HoCoGe₂(001) surface [Cmcm, No. 63], 4.1 Å thick film by N12 => work function 3.23 eV
Au3Sn2Bi [P21/m], (010) surface, 8.4 Å film by r2SCAN+SOC => work function 4.30 eV
Au₄Cu₂Zn₃, (001) film, thickness t ≈ 12 Å (ordered-cell indices), Ag substitution at the outermost Au sites by BEEF-vdW => work function 4.41 eV
SrAu₂Zn₂(100) surface [I4/mmm, No. 139], 4.2 Å thick film by GGA-PBEsol (remark: doubtful: the k-mesh, or the interpolation on it, may be too coarse) => work function 3.51 eV
Pd₃Au(100) surface [I4/mmm, No. 139], 7.9 Å thick film by LDA => work function 5.66 eV
SrRuGe₃(100) surface [I4mm, No. 107], 13.3 Å thick film by WC => work function 3.80 eV
InGeTe₃(100) surface [P2₁/m, No. 11], 11.1 Å thick film by r²SCAN => work function 4.82 eV
In₃BiTe(010) surface [P2₁/m, No. 11], 4.7 Å thick film by vdW-DF-cx (remark: doubtful) => work function 4.01 eV
TaRh2Al, (110) film, about 10 Å thick, with Sn for the outermost Al by GGA-PBEsol => work function 4.51 eV
TiIr₂(100) surface [Cmmm, No. 65], 7.7 Å thick film by r2SCAN-L => work function 4.68 eV
Ta₄Ga₂N(100) surface [Pbam, No. 55], 10.8 Å thick film by HSEsol+SOC => work function 4.49 eV
Ba₂ZnIn(110) surface [Fm3̄m, No. 225], 11.6 Å thick film by r²SCAN => work function 2.57 eV